First-principles data

| compound | space group | system | functional | nearest-neighbor distance of Cd in bulk, q = -1 [Å] | net charge on the cadmium atom from Löwdin population analysis, for the bulk defect with total charge -1 [e] |
|---|---|---|---|---|---|
| gallium mononitride | P6_3mc | Cd on Ga's site at the perfect basal screw dislocation, Burgers vector 1/3⟨11-20⟩, line along ⟨11-20⟩, core structure: shuffle set, in the middle of a six-membered ring, one defect per 12.7 Å of line | r²SCAN | 2.18 | 1.54 |
| indium monophosphide | F-43m | Cd on In's site at the P core of the 30° Shockley partial, Burgers vector 1/6⟨112⟩, line along ⟨110⟩, glide plane (111), core structure: glide set, with its core atoms paired along the line, one defect per 16.7 Å of line | r²SCAN | 2.56 | 1.30 |